Q: What does GGA-PBEsol give for PtRuNi2Si4 (space group Pm)?
A: The E_form is -0.6 eV atom⁻¹.

Q: What does r²SCAN give for Zr2Hf2CN3 (space group C2/m, no. 12) ((2,2) superlattice) (remark: doubtful: the cells may differ in a second way, such as a distortion that only some of them made, so their differences needn't come from the stated change)?
A: The mean Zr–neighbor distance (6 nearest neighbors) is 2.305 Å and the mean Hf–neighbor distance (6 nearest neighbors) is 2.278 Å.